Formula	Space group	Case	Method	Remark	Result	observed
CrV3P4	Pm, no. 6	-	DFT-PBEsol	-	volume 13 Å³/atom	-
BiSF	P4/nmm, no. 129	-	B3PW91	-	calculated band gap 2.8 eV	-
Y2Ni2Sn	Immm, no. 71	-	DFT-r2SCAN	-	density of states within about 0.2 eV of the Fermi level 0.648 states/eV per atom	-
Ta5Mn4Co	P4/mmm, no. 123	-	MACE-MPA-0 (machine-learned potential)	-	lowest optical phonon at the zone centre (negative if imaginary) 52.28 cm⁻¹	-
Al3Sb2As	Cmcm	+2.4% uniaxial strain along [001], other dimensions held	mBEEF	-	density of states within about 0.4 eV of the Fermi level 0.340 states/eV per atom	-
Ru2NiCuAl6	Amm2, no. 38	-	DFT-HSE06	-	calculated band gap 0.0 eV	-
TiO2	P6222, no. 180	relaxed from P6222	DFT-PBEsol	-	energy relative to the P63/mmc structure 8.61 meV/atom	-
Ta2SnO6	C2/c, no. 15	biaxial ε_∥ = -4.5%, (010) plane	DD-RSH-CAM	-	calculated smallest direct gap 3.259 eV	-
CsBrF6	R-3m, no. 166	-	DFT-HSE06	doubtful	mean electron mass 1.84 m_e	-
FeZn6	Fm-3m, no. 225	in the ferromagnetic phase	DFT-PBEsol	-	energy of formation 0.0 eV/atom	-
Cu3Ga2Sb	P4/mmm	-	DFT (LDA)	-	density of states within about 0.2 eV of the Fermi level 0.383 states/eV per atom	-
La3CuGeS7	P63, no. 173	with the lattice vectors of La3CuPbS7	DFT-r2SCAN	-	mean electron mass 0.85 m_e	-
CsSbTe2	R3m, no. 160	-	DFT-HSE06	doubtful	hole mass (harmonic mean over directions) 1.332 m_e	-
MoN	P63/mmc, no. 194	+1.6% [1-100] uniaxial strain	DFT-r2SCAN	-	density of states within about 0.2 eV of the Fermi level 0.365 states/eV per atom; energy relative to the unstrained cell 4.160 meV/atom; uniaxial stress, positive in tension 8.217 GPa	-
Co2Cu5Ni5	C2/m, no. 12	biaxial ε_∥ = -0.75%, (001) plane	DFT-r2SCAN	doubtful: the average over energy may be far from the value at the Fermi level itself, and can even change the other way	density of states within about 0.4 eV of the Fermi level 0.834 states/eV per atom	-
BaAg2	P6/mmm, no. 191	-	HSE03	-	calculated band gap 0.0 eV	-
fcc Ni	-	-	DFT-PBEsol	-	elastic Debye temperature 521.4 K	Debye temperature = 450 K (calorimetric, low-temperature limit)
Cd2ZnC10N4O8H14Cl4	P-1, no. 2	-	DFT-HSE06	-	energy of formation -0.7 eV/atom	-
FeCoNi6	Cmcm	+1% biaxial strain in the (010) plane, other dimensions held	DFT-PBEsol	-	net moment 1.1 μB/atom	-
BaPtP6	C2/m	-	DFT-r2SCAN	-	bulk modulus 52 GPa	-
V2Ti3Si4	P21/c, no. 14	biaxial ε_∥ = -0.75%, (001) plane	DFT-r2SCAN	-	longest distance from V to its first shell of neighbours 2.721 Å; strain normal to the (001) plane 0.358 %	-
NaHg2GaS4	I-42m, no. 121	biaxial ε_∥ = +1.5%, (001) plane	DFT-PBEsol	-	hole mass (harmonic mean over directions) 0.305 m_e; energy relative to the unstrained cell 1.241 meV/atom; mean in-plane stress, positive in tension 0.552 GPa	-
C11H15AuCl2N2O2	P1, no. 1	-	r2SCAN+D3(BJ)	-	lattice constant a 5.789 Å; lattice constant b 6.262 Å; lattice constant c 9.791 Å; density 2.422 g/cm³; mean distance to the nearest neighbour 1.215 Å	-
In4NAs3	Pmm2	-	BEEF-vdW	-	volume 26 Å³/atom	-